compound	symmetry	system	theory	result
orthorhombic HfZr2N	Cmc2_1	(010) plane strained biaxially by -1.5%	v2-sregTM	average DOS within approximately ±0.2 eV of the Fermi level 0.669 states/eV per atom
orthorhombic ordered ScSe0.2S0.8	Immm	-1% axial strain in the [100] direction	r2SCAN	average DOS within approximately ±0.2 eV of the Fermi level 0.544 states/eV per atom; total energy per atom referenced to zero strain 0.666 meV per atom; σ (uniaxial, tension positive) -1.131 GPa